{"formula": "S in-diffusion at Si-terminated NbSi₂(101̄2)", "case": "S at 1.0 at./nm², from its strongest binding site on the surface to its strongest within 2.15 Å below it", "xc": "rev-vdW-DF2 + harmonic transition-state theory", "remark": "not checked against measurements; a lower route may have been missed; rough, as the saddle is mainly a motion of other atoms; the saddle leads to a state with a displaced host atom", "decadic logarithm of the 200 °C rate coefficient in s⁻¹": -42.8, "decadic logarithm of the 300 °C rate coefficient in s⁻¹": -33.1, "decadic logarithm of the 400 °C rate coefficient in s⁻¹": -26.3}
{"formula": "non-crystalline InGaZnO₄", "case": "reaction Zn-O + H2 → Zn-H + H-O of one molecule with one Zn-O bond, one 2.05 Å bond, chosen for its low-lying saddle point, between the attacked Zn (bonded to 4 O) and the leaving O (bonded to 2 Ga and 2 Zn, at 99°, 113° and 126° to the bond)", "xc": "transition-state theory on r2SCAN+rVV10", "remark": "not checked against measurements; a learned potential made the glass; other bonds change too; may be several orders of magnitude too high; the search is unsure in glasses with a metal; reducing the cations instead may be far more favourable; no tunnelling or back reaction", "log10 of the rate constant in s⁻¹ from the pre-reaction complex at 25 °C": -2.9, "log10 of the number of reactions per bond per second at 25 °C when equilibrated with the gas at 1 bar": -7.8}
{"formula": "a-SiOC (9 at.% C, H-free, Si₄₂C₁₀O₆₄ supercell)", "case": "reaction Si-C + H2S → Si-SH + H-C of one molecule with one Si-C bond, attack at Si with 2 O and 2 C nearest neighbors, breaking a typical 1.93 Å bond to C, which has 4 Si neighbors and bond angles of 108°, 111° and 127° with that bond", "xc": "transition-state theory on r2SCAN+rVV10", "remark": "not checked against measurements; the glass is a bond-switching model; may be several orders of magnitude too high; rough, as the saddle's unstable mode wasn't resolved; no tunnelling or back reaction", "log10 of the rate constant in s⁻¹ from the pre-reaction complex at 25 °C": -48.2, "log10 of the number of reactions per bond per second at 25 °C when equilibrated with the gas at 1 bar": -48.5}
{"formula": "inward transport of N at the Si-terminated hexagonal MoSi₂(101̄1) surface", "case": "9.8 at./nm² of adsorbed N (7 per simulation cell), weakest-bound atom migrating from the shallower (≤ 2.15 Å) to the deeper (2.15–4.3 Å) subsurface region, most stable site in each, others as surface spectators", "xc": "rev-vdW-DF2 + harmonic transition-state theory", "remark": "not checked against measurements; the layer reconstructs the surface, and other reconstructions may be lower; a whole plane shifted sideways, so it may depend on the slab's size", "decadic logarithm of the 200 °C rate coefficient in s⁻¹": -13.6, "decadic logarithm of the 300 °C rate coefficient in s⁻¹": -8.9, "decadic logarithm of the 400 °C rate coefficient in s⁻¹": -5.7}
{"formula": "Cl in-diffusion at Sc-terminated ScSi(010)", "case": "axes c < a < b, 1.7 Cl atoms/nm², from its most stable site on the surface to that 2.15 to 4.3 Å deep", "xc": "RPBE + harmonic transition-state theory on rescaled rev-vdW-DF2 geometries and vibrations", "remark": "not checked against measurements; the saddle leads to a state with a displaced host atom", "decadic logarithm of the 200 °C rate coefficient in s⁻¹": -50.1, "decadic logarithm of the 300 °C rate coefficient in s⁻¹": -39.2, "decadic logarithm of the 400 °C rate coefficient in s⁻¹": -31.6}
{"formula": "outward hopping of atomic nitrogen at Si-terminated tetragonal WSi₂(112)", "case": "nitrogen overlayer of 4.8 atoms/nm² (4 per cell), most loosely bound atom migrating from its most stable interstitial site in the top 2.15 Å to its most stable adsorption site, others left adsorbed", "xc": "BEEF-vdW + harmonic transition-state theory on rescaled rev-vdW-DF2 geometries and vibrations", "remark": "not checked against measurements; the saddle leads to a state with a displaced host atom", "decadic logarithm of the 200 °C rate coefficient in s⁻¹": 11.2, "decadic logarithm of the 300 °C rate coefficient in s⁻¹": 11.5, "decadic logarithm of the 400 °C rate coefficient in s⁻¹": 11.7}
{"formula": "non-crystalline LaAlO₃", "case": "reaction Al-O + H2 → Al-H + H-O of one molecule with one Al-O bond, single site picked for low TS energy, d(Al–O) = 1.78 Å, attacked Al coordination 4 O, leaving O coordination 3 Al + 1 La, angles to the bond at that O = 91°, 92°, 175°", "xc": "transition-state theory on r2SCAN+rVV10", "remark": "not checked against measurements; a learned potential made the glass; the search is unsure in glasses with a metal; the attacked bond doesn't fully break; no tunnelling or back reaction", "log10 of the rate constant in s⁻¹ from the pre-reaction complex at 400 °C": 5.2, "log10 of the number of reactions per bond per second at 400 °C when equilibrated with the gas at 1 bar": -0.5, "log10 of the rate constant in s⁻¹ from the pre-reaction complex at 900 °C": 7.9, "log10 of the number of reactions per bond per second at 900 °C when equilibrated with the gas at 1 bar": 2.5}
{"formula": "outward diffusion of N at the stepped Rh(211) surface", "case": "1.4 N atoms/nm², from its most stable site up to 2.15 Å deep to that on the surface", "xc": "r2SCAN+rVV10 + harmonic transition-state theory on rescaled rev-vdW-DF2 geometries and vibrations", "remark": "the same calculation in rev-vdW-DF2 missed its lab check; the slab may have a lower magnetic state", "decadic logarithm of the 200 °C rate coefficient in s⁻¹": 10.7, "decadic logarithm of the 300 °C rate coefficient in s⁻¹": 11.1, "decadic logarithm of the 400 °C rate coefficient in s⁻¹": 11.4}